DFT results

With HSE03, we obtain for BeNa2GeSe4 (I-4, no. 82) (remark: doubtful) a mean electron mass of 0.28 electron masses. Calculations on a (11-20) slab of NiPd3Co2 (P3m1, no. 156) (6.6 Å thick) with PBEsol yield a work function of 4.71 eV. With PBEsol, we obtain for Al6Cu3Mn (P3m1, no. 156) a volume of 14.5 Å³ per atom. With r2SCAN, we obtain for Cd substituting for Mg (14-fold site) in Mg3Ag4Al (I4/mmm) (1 in 15) a density of states within about 0.4 eV of the Fermi level of 0.226 states/eV per atom. Calculations on a neutral Br vacancy defect (site 2 of 2) in MnAgBr3 (C2/m, no. 12) (cell size N_atoms = 30) with LDA (remark: doubtful: the moment doesn't fit the electron count, so bands are partly filled on this k-mesh) yield a net spin moment of the cell of 29.11 μB and a largest spin moment on one atom of 4.738 μB. Calculations on the (10-10) surface of Y3Ni2AuIn3 (P-62m) (6.5 Å film) with r2SCAN (remark: doubtful) yield a density of states within about 0.2 eV of the Fermi level of 0.831 states/eV per atom. With r2SCAN, we obtain for a neutral Zn vacancy defect in ZnMnLa2N (P4/mmm, no. 123) (cell size N_atoms = 30) a mean outward shift of the defect site's first shell of neighbours of -0.013 Å and a largest shift of a host atom of 0.054 Å. Calculations on a neutral Li vacancy defect in Ti2ScLiO6 (Pmc21, no. 26) (cell size N_atoms = 40) with HSE06 yield a mean outward shift of the defect site's first shell of neighbours of 0.084 Å and a largest shift of a host atom of 0.214 Å.